Relaxed structures from a DFT study of the gas-phase ligand exchange CuI + SiCl4 → CuCl + SiCl3I

They can include metastable forms and fragments. Learned potentials proposed many of the starting structures.

The reactants' complex (4 Cl, 1 Cu, 1 I and 1 Si atoms, singlet), relaxed in ωB97X-D3(BJ):
7
pbc="F F F"
Cu 1.392 1.25 0.41
I 1.113 3.596 0.636
Cl -1.105 -2.862 -0.548
Si -0.557 -0.96 -0.218
Cl 1.485 -0.993 0.156
Cl -1.463 -0.21 1.401
Cl -0.863 0.179 -1.836
